DFT results

LAK on r²SCAN geometries predicts that an O atom (bonded to 2 In and 1 Zn; 2.99 Å from the defect) at an O vacancy holding one H (charge -1; as H on metal; the missing O was bonded to 1 In, 1 Ga and 2 Zn; nearest metals Ga at 1.9 Å, In at 2.2 Å, Zn at 2.2 Å, Zn at 2.7 Å and Zn at 3.6 Å) in melt-quenched amorphous InGaZnO₄ (quench rate 270 K/ps) (remark: such values missed their lab check; a learned potential made the glass; it may ionize in a larger cell; metals trap two of the electrons, and in HSE06 such forms are almost never as stable as charge +1) has a C_Q(¹⁷O) of 5.04 MHz.
ωB97M-V//r²SCAN+rVV10 gives the reaction toluidine → toluidine* (which only swaps a proton with the surface; toluidine = p-toluidine) on a-HfO₂ with a surface OH coverage of 6.7 per nm² (slab cell with a surface area of 1.19 nm²) (remark: r2SCAN+rVV10 missed its lab check on barriers; one patch of a glass that a learned potential made; the step only swaps a proton, and leaves the molecule whole) an activation energy E_a referenced to the adsorbed state of 1.27 eV and a TS energy relative to separated reactants of -0.39 eV.
PBE0-D3(BJ)/SMD//B3LYP-D4 gives the aqueous reaction Si(NH₂)₃-NHSi(OH)₃ + OH⁻ (Si–N scission, SiN_x cluster model) (1 M etchant, 3 more waters treated explicitly, associative channel) (remark: this method missed its lab check) a Gibbs free energy change from the separated reactants to the fourth intermediate (an adduct) at 25 °C of 2.7 kJ mol⁻¹, a G_rel of the 5th TS (Si-N bond scission, T = 25 °C, referenced to separated reactants) of 10.5 kJ mol⁻¹ and a relative free energy of the product complex (PC) at 25 °C, with the sum of the isolated reactants set to zero of -55.3 kJ mol⁻¹.
r2SCAN predicts that a Ga atom (bonded to 5 O; to 4 O without the defect; 3.34 Å from the defect) at an O vacancy holding one H (charge -1; as H on metal; the missing O was bonded to 3 Ga; nearest metals Ga at 1.6 Å, Ga at 1.6 Å, Ga at 2.1 Å, Ga at 3.3 Å and Ga at 3.4 Å) in a-Ga₂O₃ (remark: not checked against measurements; a learned potential made the glass; metals trap two of the electrons, and in HSE06 such forms are almost never as stable as charge +1; without the cell's charged background, about 0.2 eV higher per unit of positive charge; with the core hole its sign may differ) has an initial-state Ga 1s binding energy relative to the average for gallium in the defect-free film of 0.15 eV and a Ga 1s binding energy shift without final-state effects, relative to the same atom in the absence of the defect of -0.11 eV.